* CuCN2 [Cmcm]: rMS-RPBEl (remark: doubtful: it includes the strain energy of another functional's geometry) heat of formation 0.54 eV per atom
* Bi2Sn8AsP3 [Pm]: PBEsol mean density of states in a window of roughly ±0.4 eV centred on E_F 0.414 states/eV per atom, mixing enthalpy with respect to R-3m Sn4BiP2 and R-3m Sn4BiAs2 1.919 meV atom⁻¹
* MgH2OCl2 [Pnma], (100) surface plane, 8.8 Å thick film: r2SCAN IP 7.67 eV
* LiK2Sb [Cmcm], V_Sb^{0}, 32-atom supercell, elemental reference states: MACE-MPA-0 (machine-learned potential) E_form 2.46 eV